cubic ordered Ga0.875Al0.125As [F-43m] was studied in perturbation theory (r2SCAN), where its AMSET input high-frequency relative permittivity equals 11.1.
monoclinic Cu2CdSiTe2S2 [C2] was studied in perturbation theory (r2SCAN), where its AMSET input high-frequency relative permittivity equals 8.7.
rhombohedral ScInTe3 [R3m] (temperature: 600, bands: hse06, carriers: electrons, doping: 19) was studied in perturbation theory (r2SCAN), where its AMSET input high-frequency relative permittivity equals 9.7.
monoclinic BiScTe3 [P2/m] (temperature: 600, bands: hse06, carriers: electrons, doping: 19) was studied in perturbation theory (r2SCAN), where its AMSET input high-frequency relative permittivity equals 14.0.
Within perturbation theory (r2SCAN), monoclinic ordered AgInTe0.5S1.5 [C2] is found to have an AMSET input high-frequency relative permittivity of 7.4.
Within perturbation theory (r2SCAN), monoclinic bismuth orthoborate (BiBO3) [P21/c] is found to have an AMSET input high-frequency relative permittivity of 4.2.
orthorhombic barium digermanide (BaGe2) [Pnma] (temperature: 600, bands: hse06, carriers: holes, doping: 19) was studied in perturbation theory (r2SCAN), where its AMSET input high-frequency relative permittivity equals 12.0.
Sb2Te3 [Pnma] was studied in perturbation theory (r2SCAN), where its AMSET input high-frequency relative permittivity equals 24.7.
LiAgGa2S4 [I-4] was studied in perturbation theory (r2SCAN), where its AMSET input high-frequency relative permittivity equals 5.3.
hexagonal Bi2Ge3O9 [P63/m] was studied in perturbation theory (r2SCAN), where its AMSET input high-frequency relative permittivity equals 3.7.
Within perturbation theory (r2SCAN), tetragonal Cu2MgSiTe4 [I-42m] (temperature: 300, bands: hse06, carriers: electrons, doping: 19) is found to have an AMSET input high-frequency relative permittivity of 9.3.
monoclinic ordered Mg0.4Cd0.2Zn0.4Se [C2] (temperature: 900, bands: hse06, carriers: electrons, doping: 19) was studied in perturbation theory (r2SCAN), where its AMSET input high-frequency relative permittivity equals 5.4.
Within perturbation theory (r2SCAN), MgNb2O6 [Pbcn] is found to have an AMSET input high-frequency relative permittivity of 4.6.
Within perturbation theory (r2SCAN), orthorhombic ordered Mg0.5Cd0.5Se0.5S0.5 [Pna21] (temperature: 600, bands: hse06, carriers: electrons, doping: 19) is found to have an AMSET input high-frequency relative permittivity of 4.8.
Within perturbation theory (r2SCAN), tetragonal ZnBeO2 [I-42d] (temperature: 300, bands: hse06, carriers: electrons, doping: 18) is found to have an AMSET input high-frequency relative permittivity of 3.6.
HgZn3Te4 [Pmn21] was studied in perturbation theory (r2SCAN), where its AMSET input high-frequency relative permittivity equals 8.6.